Computed values

[MACE-MPA-0 (machine-learned potential)] Hf4AsC2S (P-6m2): C44 = 113.1 GPa, ν_VRH = 0.254, longitudinal sound velocity vl (polycrystalline) = 5.188 km s⁻¹, aggregate shear-wave velocity VS = 2.981 km s⁻¹, Debye temperature (elastic) = 396.4 K
[SevenNet-0 (machine-learned potential)] YRhF6 (No. 148): C44 = 30.28 GPa, ν_VRH = 0.178, longitudinal sound velocity vl (polycrystalline) = 3.424 km s⁻¹, aggregate shear-wave velocity VS = 2.144 km s⁻¹, Debye temperature (elastic) = 281.4 K
[PET-MAD-S 1.6+D3(BJ) (machine-learned potential)] TeAsBr (P3m1): C44 = 12.61 GPa, ν_VRH = 0.231
[MACE-MPA-0 (machine-learned potential)] La6Ti3O2 (I4/mmm): C44 = 11.16 GPa, ν_VRH = 0.320, longitudinal sound velocity vl (polycrystalline) = 3.263 km s⁻¹, aggregate shear-wave velocity VS = 1.680 km s⁻¹, Debye temperature (elastic) = 187.3 K
[DFT (PBEsol)] In7P4As3 (R3m): C44 = 25.77 GPa, ν_VRH = 0.294, HV (empirical estimate) = 4.429 GPa, longitudinal sound velocity vl (polycrystalline) = 4.417 km s⁻¹, aggregate shear-wave velocity VS = 2.387 km s⁻¹, Debye temperature (elastic) = 265.9 K
[PET-OMAD-S (machine-learned potential)] BaCd2O3 (P-3m1): C44 = 42.25 GPa, ν_VRH = 0.350, longitudinal sound velocity vl (polycrystalline) = 4.645 km s⁻¹, aggregate shear-wave velocity VS = 2.229 km s⁻¹, Debye temperature (elastic) = 301.9 K
[PET-OMat-S (machine-learned potential)] Rb2HgGeSe4 (No. 121): C44 = 4.61 GPa, ν_VRH = 0.309, longitudinal sound velocity vl (polycrystalline) = 2.346 km s⁻¹, aggregate shear-wave velocity VS = 1.233 km s⁻¹, Debye temperature (elastic) = 129.7 K
[EAM (force field)] Cu3Ag3Al2 (P-62m): C44 = 20.02 GPa, ν_VRH = 0.411, longitudinal sound velocity vl (polycrystalline) = 3.939 km s⁻¹, aggregate shear-wave velocity VS = 1.530 km s⁻¹, Debye temperature (elastic) = 206.7 K
[PET-OMat-S (machine-learned potential)] Sr3Ag2Mg2P4 (No. 164): C44 = 34.18 GPa, ν_VRH = 0.231, longitudinal sound velocity vl (polycrystalline) = 4.990 km s⁻¹, aggregate shear-wave velocity VS = 2.953 km s⁻¹, Debye temperature (elastic) = 339.0 K
[Stillinger-Weber (force field)] Cd7S2Se3Te2 (No. 160): C44 = 26.80 GPa, ν_VRH = 0.266, longitudinal sound velocity vl (polycrystalline) = 3.963 km s⁻¹, aggregate shear-wave velocity VS = 2.237 km s⁻¹, Debye temperature (elastic) = 242.6 K
[SevenNet-l3i5+D3(BJ) (machine-learned potential)] Sr2ScO3Cl (No. 129): C44 = 35.68 GPa, ν_VRH = 0.275, longitudinal sound velocity vl (polycrystalline) = 5.633 km s⁻¹, aggregate shear-wave velocity VS = 3.139 km s⁻¹, Debye temperature (elastic) = 406.6 K
[DFT-LDA] MgTiIrIn (F-43m): C44 = 84.99 GPa, ν_VRH = 0.371, longitudinal sound velocity vl (polycrystalline) = 4.688 km s⁻¹, aggregate shear-wave velocity VS = 2.125 km s⁻¹, Debye temperature (elastic) = 283.9 K
[PET-OMAD-S (machine-learned potential)] Zn7S2Se3Te2 (R3m): C44 = 23.37 GPa, ν_VRH = 0.304, longitudinal sound velocity vl (polycrystalline) = 4.292 km s⁻¹, aggregate shear-wave velocity VS = 2.277 km s⁻¹, Debye temperature (elastic) = 266.5 K
[PET-OMAD-S (machine-learned potential)] chalcopyrite beryllium silicon nitride: C44 = 222.6 GPa, ν_VRH = 0.206, longitudinal sound velocity vl (polycrystalline) = 11.66 km s⁻¹, aggregate shear-wave velocity VS = 7.095 km s⁻¹, Debye temperature (elastic) = 1151 K
[HSE06 hybrid DFT] TiZnGe (No. 187) (remark: doubtful: it relaxed to a cell whose proportions differ from the given one's by over 8%): C44 = 65.34 GPa
[PET-OMAD-S (machine-learned potential)] Ba2SeH2 (No. 139): C44 = 13.98 GPa, ν_VRH = 0.323, longitudinal sound velocity vl (polycrystalline) = 3.279 km s⁻¹, aggregate shear-wave velocity VS = 1.677 km s⁻¹, Debye temperature (elastic) = 195.9 K